At the rev-vdW-DF2 level, O_S point defect in 1L Janus MoSSe (2H), free-standing shows a stable charge state at midgap Fermi level of 0.00 e.

According to HSE06, S_ads on free-standing monolayer puckered GeS (remark: a charge is only barely stable) has a stable charge state at midgap Fermi level of 0.00 e, a highest stable charge state of 1 e and a minimum stable charge state of -1 e.

At the r2SCAN+rVV10 level, Ti_Te point defect in suspended monolayer 2H-MoTe2 shows a stable charge state at midgap Fermi level of 0.00 e.

According to rev-vdW-DF2, a vacancy of Ga in free-standing monolayer GaS has a stable charge state at midgap Fermi level of -1 e.